Computed values

HSE06 on r²SCAN geometries predicts that an O atom (bonded to 2 In and 1 Ga; 2.68 Å from the defect) at an O vacancy (charge +2; the missing O was bonded to 2 In and 2 Ga; nearest metals Ga at 2.2 Å, In at 2.3 Å, In at 2.5 Å, Ga at 2.8 Å and Zn at 3.3 Å) in amorphous In-Ga-Zn oxide (In:Ga:Zn = 4:1:1) (remark: such values missed their lab check; a learned potential made the glass; includes a lasting rearrangement of the glass) has a quadrupole coupling C_Q of ¹⁷O of 3.37 MHz.
optB88-vdW//rev-vdW-DF2 predicts that the reaction cyclo[CH(Si)CHCHCHCH]* → (Cp)* + Si* on Si-terminated tetragonal MoSi2(112) (remark: the same calculation in rev-vdW-DF2 missed its lab check) has an activation barrier from the adsorbed reactant of 0.39 eV.
r²SCAN+rVV10//rev-vdW-DF2 gives the surface reaction CH2CH(O)CHCH(ads) + O(ads) → CH2CH(O)CHC(ads) + OH(ads) on Ir(111) (remark: not checked against measurements) a reaction energy (each species adsorbed separately) of -0.15 eV.
one-shot HSE06 on r²SCAN+rVV10 orbitals and geometries predicts that a free-standing (11-20) film of 4 cation layers cut from hexagonal (P-3m1) La2O3 (indexed on a 3.9 × 3.9 × 6.1 Å cell, bare) (remark: not checked against measurements) has a surface energy (mean of both faces) of 1.0 J/m2 and an energy relative to the bulk hexagonal (P-3m1) phase of 658.6 meV per cation.
LC-ωPBE-D3(BJ)/SMD//B3LYP-D4 predicts that Ga–As bond cleavage in Ga(OH)2(H2O)-AsH2 (a cluster model of GaAs) by H3PO4 in aqueous solution (2 further explicit waters, etchant at 1 mol/L, a path on which the metal first binds the new group) (remark: this method missed its lab check; includes the metal's uptake of water; the metal may hold too few waters) has a Gibbs energy of the reactant complex relative to the separated reactants (25 °C) of -24.2 kJ/mol, a Gibbs energy of the first transition state relative to the separated reactants (Ga-O forms, 25 °C) of 15.1 kJ/mol, a Gibbs energy of the first intermediate relative to the separated reactants (with the bond whole and a new group other than water on the metal, 25 °C) of -33.5 kJ/mol, a Gibbs energy of the second transition state relative to the separated reactants (2 H transfers, 25 °C) of 16.6 kJ/mol, a Gibbs energy of the second intermediate relative to the separated reactants (with the bond whole and a new group other than water on the metal, 25 °C) of -27.5 kJ/mol and a Gibbs energy of the product complex relative to the separated reactants (25 °C) of -20.4 kJ/mol.
r²SCAN on HSE06 geometries predicts that a N_O-V_O pair in rutile GeO2 (P4_2/mnm, #136) (charge +2, spin 1/2, about C2v symmetry, nucleus: O with 3 Ge at 1.88 to 1.90 Å, 3.21 Å from the atom with the most spin, mean of 2 alike) (remark: in a test radical the isotropic part was over 25% off the all-electron value) has an isotropic ¹⁷O hyperfine coupling a of 0.62 MHz and an axial ¹⁷O hyperfine coupling b (A∥ = a + 2b) of -0.61 MHz.
ωB97M-V with measured sublimation enthalpies and rev-vdW-DF2's formation energy of the solid predicts that the reaction Ni(iPr-amd)2(g) + 2 SiH4(g) → NiSi2(s) + 2 CH3CH(CH3)NC(CH3)NC(CH3)CH3(g) + 5 H2(g) (iPr-amd: N,N'-diisopropylacetamidinate) (remark: this method missed its lab check) has a reaction enthalpy at 298 K of -0.77 eV.
transition-state theory on r²SCAN+rVV10 predicts that the reaction O-H* + SiMe3(NMe2) → O-SiMe3* + HNMe2 (SiMe3(NMe2) = (dimethylamino)trimethylsilane) on methylated a-SiO2 representing SiOCH, with surface densities of 2.8 nm⁻² for Si-CH3 and 1.4 nm⁻² for OH (1.45 nm² cell, gas at 10 Pa) (remark: this method missed its lab check on sticking probabilities; one patch of a glass that a learned potential made; the slab may have a lower form) has a Arrhenius activation energy of the reaction from the adsorbed state (250 °C) of 0.62 eV, a log10 of the prefactor of the reaction from the adsorbed state in s⁻¹ (250 °C) of 11.9, a log10 of the rate constant of the reaction from the adsorbed state in s⁻¹ (250 °C) of 6.0, a log10 of the reverse rate constant in s⁻¹ (250 °C) of -0.4 and a log10 of the reaction probability per collision (250 °C) of -5.1.
harmonic transition-state theory on optB88-vdW//rev-vdW-DF2 predicts that Mo(NH3)Cl5* dissociation to Mo(NH3)Cl4* and Cl* on the Mo/N termination of β-Mo2N(001) (remark: the same calculation in rev-vdW-DF2 missed its lab check on barriers; further bonds break past the saddle) has a log10 of the forward rate constant in s⁻¹ (200 °C) of 5.5, a log10 of the forward rate constant in s⁻¹ (300 °C) of 6.8, a log10 of the forward rate constant in s⁻¹ (400 °C) of 7.7 and a log10 of the backward rate constant in s⁻¹ (300 °C, per site at unit coverages) of -15.6.
transition-state theory on ωB97M-V//r²SCAN+rVV10 gives the reaction [C2H3O2]* + Hf(OtBu)4 → OtBu* + [C2H3O2]Hf(OtBu)3* (Hf(OtBu)4 = tetrakis(tert-butoxo)hafnium) at a full inhibitor layer of acetic acid (bound by AcOH + OH* → C2H3O2* + H2O; 6.7 per nm²) on a-HfO2 slab with 6.7 surface OH per nm² (1.19 nm² cell, gas at 10 Pa) (remark: not checked against measurements; from a constrained structure, not a true saddle; one patch of a glass that a learned potential made; other bonds change too; with estimated vibrations) a log10 of the reverse rate constant in s⁻¹ (250 °C) of 13.0.
r²SCAN + a Boltzmann size-effect model gives Li2IrIn (F-43m) ((110) top surface, current in that plane and perpendicular to [1-10], single crystal with fully diffuse surfaces) (remark: not checked against measurements; its bulk resistivity comes from a calculation that missed its lab check) a thin-film resistivity at 295 K (5 nm thick) of 18.6 μΩ cm, a thin-film resistivity at 295 K (10 nm thick) of 13.6 μΩ cm and a thin-film resistivity at 295 K (20 nm thick) of 10.7 μΩ cm.
GGA-PBEsol predicts that the monoclinic polymorph of ZrO2 (space group P21/c) (clamped to the polar phase's (011) plane at -1% biaxial strain, in its own lowest orientation) (remark: not checked against measurements) has a shortest edge of the pseudocubic cell of 5.126 Å, a middle edge of the pseudocubic cell of 5.204 Å and a longest edge of the pseudocubic cell of 5.397 Å.
ωB97M(2) with measured sublimation enthalpies predicts that the reaction Rh(hfac)(CO)2(g) + CH3CH(CH3)OH(g) → Rh(s) + 1/2 Hhfac(g) + CH3C(CH3)O(g) + CHF3(g) + 1/4 C2H4(g) + 3 CO(g) (Hhfac: hexafluoroacetylacetone (enol), hfac: hexafluoroacetylacetonate) (remark: the same calculation in ωB97M-V missed its lab check) has a reaction enthalpy at 298 K of 1.35 eV.
LAK on r²SCAN geometries predicts that Ga-doped Si3Ge (P-4m2, 2.08% of Ge sites substituted, 2.5×10²⁰ cm⁻³) (ordered alloy, periodic array of neutral dopants, at the undoped r2SCAN lattice, no spin-orbit coupling) (remark: not checked against measurements) has a number of free holes per dopant of 1.
ωB97M-V//PBE0-D3(BJ) predicts that the gas-phase reaction Mg(acac)2(PH3) → Mg(acac)2 + PH3 (acac: acetylacetonato) (remark: not checked against measurements; a ligand is only loosely held) has a bond dissociation enthalpy at 298 K of 11.3 kJ/mol, a Gibbs energy of reaction at 298 K and 1 bar of -21 kJ/mol, a Gibbs energy of reaction at 500 K and 1 bar of -46 kJ/mol and a Gibbs energy of reaction at 700 K and 1 bar of -71 kJ/mol.
r²SCAN+rVV10 predicts that a C atom (bonded to 3 H and C; 3.1 Å above the adsorbate-free surface's top heavy atom) of intact adsorbed Ru(EtCp)2 on clean α-Al2O3(0001) surface (coverage 0.73 per nm²) has a bond length C-H of 1.09 Å and a bond length C-C of 1.53 Å.
DD-PBE0 gives interstitial O in amorphous In-Ga-Zn oxide (In:Ga:Zn = 10:1:1) (Fermi level at the conduction band minimum, against ½O2) (remark: a learned potential made the glass; not checked against measurements, and a related check on crystals missed) a standard deviation over sites of the formation energy (charge 0) of 0.18 eV and a standard deviation over sites of the formation energy (charge -2) of 0.36 eV.
LAK on r²SCAN geometries predicts that an In atom (bonded to 6 O; 3.77 Å from the defect) at interstitial H (charge -1; as H on metal; nearest metals Zn at 1.6 Å, Zn at 1.7 Å, Zn at 2.9 Å, Ga at 3.2 Å and In at 3.5 Å) in amorphous 1:1:4 indium-gallium-zinc oxide (remark: such values missed their lab check, which had only other elements; a learned potential made the glass; usually not the lowest form at this charge; includes a lasting rearrangement of the glass; the sign means little, as η is near 1) has a quadrupole coupling C_Q of ¹¹⁵In of 152 MHz.
HSE predicts that the P_Si defect in sinoite (Si2N2O) (charge 0, spin 1/2, about C1 symmetry, nucleus: Si with 1 O at 1.65 Å and 3 N at 1.72 to 1.73 Å, 3.02 Å from the atom with the most spin) (remark: this charge is never the stable one; the isotropic part lacks core polarization) has an isotropic ²⁹Si hyperfine coupling a of 6.13 MHz and an axial ²⁹Si hyperfine coupling b (A∥ = a + 2b) of -0.96 MHz.
ωB97M-V/SMD//B3LYP-D4 with no outer waters predicts that aqueous [WO2(C2H3O2)(OH)2(H2O)]⁻ (distorted octahedral, singlet, ligand bound by 1 carboxyl O; ligand, in any protonation state: acetate) has an intrinsic atomic orbital charge on W of 2.05 e, an intrinsic atomic orbital charge on the acetate ligand of -0.65 e, an intrinsic atomic orbital charge on the water ligand of 0.03 e, a mean intrinsic atomic orbital charge per oxo ligand of -0.76 e, a mean intrinsic atomic orbital charge per hydroxide ligand of -0.46 e and an intrinsic atomic orbital charge on the most positive H of 0.420 e.
r²SCAN gives S-decorated O vacancy near the interface of amorphous SiO2 on amorphous InGaZnO4 (interface model 2) (2.3 Å into the amorphous InGaZnO4 from interface 1) (remark: one site in one model; shallow levels aren't counted; includes a wider rearrangement of the stack) a stable charge with the Fermi level at the VBM of amorphous InGaZnO4 of 2 e and a stable charge with the Fermi level at the CBM of amorphous InGaZnO4 of 0.00 e.
transition-state theory on optB88-vdW//r²SCAN+rVV10 gives the reaction tBuCOOH → C5H9O* + O* + H* (in which further bonds part too; tBuCOOH = pivalic acid) on clean molybdenum (110) surface (1.12 nm² cell, gas at 10 Pa) (remark: r2SCAN+rVV10 missed its lab check on sticking probabilities) a Arrhenius activation energy of the reaction from the adsorbed state (250 °C) of 0.34 eV, a log10 of the rate constant of the reaction from the adsorbed state in s⁻¹ (250 °C) of 9.8 and a log10 of the reaction probability per collision (250 °C) of 0.0.
PBEsol on rescaled r²SCAN geometries gives one nitrogen atom captured by a single vacancy in Zr (P6_3/mmc, #194) (N next to 5 Zr, including the vacancy's formation, N taken from NH3 with release of H2) (remark: not checked against measurements; a site further from the vacancy may bind it more) a solution energy (without zero-point energy) of -0.09 eV and a solution energy (with zero-point energy from r2SCAN) of -0.52 eV.
optB88-vdW//rev-vdW-DF2 predicts that the reaction TiF* + H* → Ti* + HF* on Si-terminated C49-TiSi2(021) (axes a < c < b) (remark: the same calculation in rev-vdW-DF2 missed its lab check; only an estimate, as no saddle converged) has an activation barrier from the separately adsorbed reactants of 2.92 eV.
ωB97M-V//ωB97X-D3(BJ) predicts that the gas-phase dissociation HfCl4(thf)⁻ → HfCl3(thf) + Cl⁻ (thf: tetrahydrofuran) (remark: not checked against measurements) has a dissociation energy at 0 K of 2.24 eV.
optB88-vdW//rev-vdW-DF2 gives the reaction AlH3(N(CH3)3)* → AlH3* + N(CH3)3* on Al-terminated RuAl(100) precovered with 1.9 tmm per nm² (1.07 nm² cell, tmm: trimethylenemethane) (remark: the same calculation in rev-vdW-DF2 missed its lab check on clean surfaces' barriers; no saddle was found on the path) an energy of the proposed path's top above the adsorbed reactant of 0.92 eV, an energy of the proposed path's top relative to the gas-phase reactant of -1.25 eV and an energy of the proposed path's top less that on the clean surface, both relative to the gas of 0.08 eV.
r²SCAN gives H_i in a-Ga-Zn-O (Ga:Zn = 2:1) (charge +1, as a hydroxyl whose O is bonded to Ga at 1.91 Å, Zn at 1.93 Å, with the next O 1.72 Å from H) (remark: a learned potential made the glass; this method's wavenumbers just missed their lab check) a harmonic O-H stretch wavenumber of 3310 cm-1, a O-H bond length of 0.984 Å and a Bader charge of H of 0.61 e.
GGA-PBEsol gives interstitial Cr in C (Fd-3m) (neutral) (remark: its small supercell probably lowers the symmetry; from a small supercell, whose images affect the defect strongly) a distance from Cr to C (the nearest C among the neighbors of Cr and of its starting site) of 1.73 Å, a distance from Cr to C (the 2nd to 3rd nearest C among the neighbors of Cr and of its starting site) of 1.77 Å, a distance from Cr to C (the 4th nearest C among the neighbors of Cr and of its starting site) of 1.80 Å, a distance from Cr to C (the 5th nearest C among the neighbors of Cr and of its starting site) of 1.90 Å, a distance from Cr to C (the 6th nearest C among the neighbors of Cr and of its starting site) of 1.90 Å and a distance from Cr to C (the 7th nearest C among the neighbors of Cr and of its starting site) of 1.94 Å.
r²SCAN predicts that an O atom (bonded to 2 In and 2 Zn; 3.23 Å from the defect) at an O vacancy (charge +2; the missing O was bonded to 2 In and 2 Zn; nearest metals In at 2.5 Å, Zn at 2.6 Å, Zn at 2.6 Å, Zn at 2.6 Å and In at 2.7 Å) in amorphous 5:1:6 indium-gallium-zinc oxide (remark: such values missed their lab check; a learned potential made the glass) has a quadrupole coupling C_Q of ¹⁷O of 3.46 MHz and a field-gradient asymmetry η of 0.64.
r²SCAN+rVV10 predicts that Ge-substituted Hf0.5Zr0.5O2 (monoclinic, P21/c) with a Ge cation fraction of 6.25% (clamped to the polar phase's (111) plane at +2% biaxial strain, in its own lowest orientation, one quasi-random Hf15Zr15Ge2O64 cell) has a density of 8.086 g/cm³ and an effective polar phonon frequency of 338 cm-1.
GGA-PBEsol predicts that polar Pca2₁ ZrO2 with cation-site fractions of 12.5% Al and 12.5% Nb (stress-free, one quasi-random Zr24Al4Nb4O64 cell, single domain, axis 1 the long one and 3 along the polarization as counted from fluorite) (remark: not checked against measurements) has an elastic constant C11 of 241 GPa, an elastic constant C22 of 343 GPa, an elastic constant C33 of 333 GPa, an elastic constant C23 of 116 GPa, an elastic constant C13 of 61 GPa and an elastic constant C12 of 94 GPa.
PBE0-D3(BJ)//ωB97X-D3(BJ) gives the vapor-phase elimination of atomic Cl from SiF2Cl2 to give SiF2Cl (remark: not checked against measurements) a bond dissociation energy at 0 K of 4.80 eV.